Simulation summary

- tetragonal Mg8In (I4/mmm, #139), V_Mg^{×} (next to 1 In and 11 Mg), Mg-rich limit, 27-atom supercell: LDA (remark: doubtful: it includes the strain energy of another functional's geometry) E_form 0.97 eV
- hexagonal Zr3C2S (P63/mmc, #194), V_Zr^{×} (3-fold site), 48-atom cell, chemical potentials of the pure elements: GGA-PBEsol E_form 5.36 eV
- monoclinic Ga7P2As5 (Cm, #8), V_Ga^{×} (site 5 of 7), 28-atom cell, chemical potentials of the pure elements: PET-OMat-S (machine-learned potential) E_form 3.01 eV
- orthorhombic Ga3AlP3Sb (Pmm2, #25), Ga_Sb^{×}, 32-atom cell, chemical potentials of the pure elements: GGA-PBEsol (remark: doubtful) E_form 0.65 eV
- Zr12In3Ga (P4/mmm), neutral In-on-Zr antisite (site 2 of 5), 32-atom cell, from the pure elements: r²SCAN E_form -0.42 eV
- monoclinic Au5Ag4In3 (Cm, #8), V_In^{×} (next to 3 Ag, 5 Au and 4 In), 36-atom cell, chemical potentials of the pure elements: GGA-PBEsol (remark: doubtful) E_form 0.73 eV
- trigonal Mg3Y3IrZn2 (P31m, #157), V_Zn^{×}, 27-atom cell, chemical potentials of the pure elements: PET-MAD-S 1.6 (machine-learned potential) E_form 1.18 eV
- trigonal MgCdZn4S6 (P3m1, #156), V_S^{×} (site 3 of 6), 36-atom cell, chemical potentials of the pure elements: r²SCAN E_form 4.19 eV
- B2 ScIr (Pm-3m), neutral Ir vacancy, 32-atom cell, Ir-rich: BEEF-vdW E_form 2.11 eV
- tetragonal Y2Rh5P2 (P4/mmm, #123), V_Y^{×} (16-fold site), 36-atom cell, chemical potentials of the pure elements: r²SCAN E_form 4.93 eV
- CdZn5S5Se (Cm), neutral S vacancy (site 1 of 5), 36-atom cell, from the pure elements: optB88-vdW (remark: doubtful: it includes the strain energy of another functional's geometry) E_form 2.79 eV
- tetragonal AuSn5Sb4 (I4/mmm, #139), Sn_i^{×}, 30-atom cell, chemical potentials of the pure elements: GGA-PBEsol (remark: doubtful: a reported test of magnetic order or of stability may not show what is said of it) E_form 0.18 eV
- orthorhombic TiNiSi, V_Si^{×}, 24-atom cell, chemical potentials of the pure elements: MACE-MPA-0 (machine-learned potential) E_form 3.58 eV
- In4PAsSb2 (P-4m2), neutral As-on-P antisite, 32-atom cell, from the pure elements: r²SCAN E_form -0.16 eV
- hexagonal Ca3AsP2 (P-62m, #189), Ca_As^{×}, 36-atom cell, chemical potentials of the pure elements: r²SCAN+rVV10 (remark: doubtful) E_form 4.52 eV
- monoclinic K4HClBr2 (P2/m, #10), Cu_i^{×}, 32-atom cell, chemical potentials of the pure elements: MS0 (remark: doubtful: it includes the strain energy of another functional's geometry) E_form 2.32 eV